DFT results

| compound | space group | system | theory | remark | result |
|---|---|---|---|---|---|
| ordered ZnS0.6Se0.4 | R3m | - | PET-MAD-S 1.6 (machine-learned potential) | - | volume 20.8 Å³/atom |
| LiPd | P-6m2 | +3% biaxial (10-10) strain at constant perpendicular cell length | PET-OMAD-S (machine-learned potential) | without LO-TO splitting | top optical phonon 351 cm-1 |
| GaAl2N2As | Imm2 | - | PET-OMat-S (machine-learned potential) | - | volume 14.1 Å³/atom |
| MoCoAl10 | R-3 | - | TPSS | - | density of states within about 0.4 eV of the Fermi level 0.487 states/eV per atom |